Formula; Symmetry; Case; Theory; V/N [A^3/atom]
W4MoN5; P-6m2; -1% uniaxial strain along [0001]; DFT-r2SCAN; 10.2